Within PET-OMat-S (machine-learned potential), Cd4Mg4S5Se3 (space group R3m) is found to have a lowest optical-branch frequency at the BZ center (negative for an imaginary mode) of 21.00 cm-1.

CdMn (space group Pm-3m) was studied in PW91, where its magnetization M equals 0.00 μB per atom.

Within r²SCAN+rVV10, tantala (space group Pmm2) (-3% biaxial strain in the (001) plane) is found to have a direction-averaged hole mass m_h (harmonic mean) of 1.910 m₀.

Within SevenNet-l3i5 (machine-learned potential), Ti4Ta5HfSi6 (space group Amm2) is found to have a lowest optical-branch frequency at the BZ center (negative for an imaginary mode) of 60.53 cm-1.